Computed values

## single interstitial Ca atom in a-AlN, q = +2, EF = Eg/2 above the VBM, average of the lowest-energy sites of all cells
DD-PBE0 on r2SCAN geometries results
remark: not checked against measurements; a learned potential made the glass
E_sol vs. isolated Ca atom: -2.29 eV

## bare hexagonal La2O3(0001), reaction Hf(NMe2)4 → Hf(NMe2)3* + NMe2* (dissociative adsorption), 1.20 nm² cell
rev-vdW-DF2//r2SCAN+rVV10 results
remark: not checked against measurements
ΔE_ads before reaction (negative if bound): -2.14 eV
energy of the product relative to the separated reactants: -1.26 eV
ΔE_rxn from the separated reactants to the product, at the most favourable site found: -1.35 eV

## a-InGaZnO4 (cooling rate 3 K/ps), O atom (bonded to 2 In and 1 Ga at 1.88 to 2.19 Å), melt-quench model no. 7, without defects
r2SCAN with semicore states results
remark: such values missed their lab check; a learned potential made the glass; the sign means little, as η is near 1
¹⁷O quadrupolar coupling constant C_Q: -5.29 MHz

## Σ9 (114)[1-10] symmetric tilt grain boundary in diamond-cubic Ge
DFT-r2SCAN results
remark: a lower structure may exist; may depend on the cell's size; the boundary is a wide layer
r_min(Ge–Ge): 2.42 Å

## amorphous Al2O3 with 7.2 OH/nm², Mo(CO)6 adsorbed on a full inhibitor layer of (dimethylamino)dimethyl(octyl)silane (bound by SiMe2(nOct)(NMe2) + H* → SiC10H23* + C2H7N; 2.7 per nm²), less one molecule per cell,, 10 Pa gas pressure, 1.11 nm² cell
transition-state theory on rev-vdW-DF2//r2SCAN+rVV10 results
remark: not checked against measurements; one patch of a glass that a learned potential made; the slab has a lower form; with estimated vibrations
base-10 logarithm of the equilibrium fractional coverage of the intact adsorbate at 250 °C, without reactions: -8.5

## TiF adsorbed on the Al-terminated (110) surface of γ-TiAl
rev-vdW-DF2 results
remark: this method missed its lab check
formation energy with Ti(s), HF(g) and H2(g) as reference states: -1.64 eV

## gaseous ScH3, name: scandium trihydride
ωB97M-V without VV10//ωB97X-D3(BJ) results
remark: not checked against measurements
mean static electronic polarisability: 6.77 Å^3

## atomic B adsorbed on Ni-terminated δ-Ni2Si(100) (axes b < a < c)
rev-vdW-DF2 results
d(B_ads–Ni_surf), shortest: 1.92 Å
d(B_ads–Si_surf), shortest: 2.10 Å